Simulation summary

Compound, System, Functional, Result
prereaction complex for the ligand exchange TaI5(g) + SiH(CH3)3(g) → TaHI4(g) + SiI(CH3)3(g), spin multiplicity 1, ωB97X-D3(BJ), Ta-I distance (bond that the reaction breaks) 2.67 Å; Ta-I Mayer bond order (bond that the reaction breaks) 1.19; Si-H distance (bond that the reaction breaks) 1.52 Å; Si-H Mayer bond order (bond that the reaction breaks) 0.58; Ta-H distance (bond that the reaction forms) 1.97 Å; Ta-H Mayer bond order (bond that the reaction forms) 0.26
"post-reactive complex for TaH2I3 + AlH3 → TaH3I2 + AlH2I (ligand exchange, gas phase)", spin multiplicity 1, ωB97X-D3(BJ), Ta-I distance (bond that the reaction breaks) 4.56 Å; Ta-I Mayer bond order (bond that the reaction breaks) 0.03; Al-H distance (bond that the reaction breaks) 2.29 Å; Al-H Mayer bond order (bond that the reaction breaks) 0.07; Ta-H distance (bond that the reaction forms) 1.75 Å; Ta-H Mayer bond order (bond that the reaction forms) 0.92
gas-phase proton-transfer reaction Ta(OH)2I3 + H2O → Ta(OH)3I2 + HI, -, ωB97X-D3(BJ), Ta-I distance (reacting bond in the first reactant) 2.70 Å; Ta-I Mayer bond order (reacting bond in the first reactant) 1.01; Hirshfeld charge on the Ta in the first reactant 0.54 e; H-O distance (reacting bond in the second reactant) 0.96 Å; H-O Mayer bond order (reacting bond in the second reactant) 1.00
the reactant complex of the gas-phase protolysis TaI5 + CH3CH(CH3)OH → Ta(CH3CH(CH3)O)I4 + HI, singlet, ωB97X-D3(BJ), Ta-I distance (bond that the reaction breaks) 2.69 Å; Ta-I Mayer bond order (bond that the reaction breaks) 1.12; H-O distance (bond that the reaction breaks) 0.97 Å; H-O Mayer bond order (bond that the reaction breaks) 0.92; Ta-O distance (bond that the reaction forms) 2.25 Å; Ta-O Mayer bond order (bond that the reaction forms) 0.35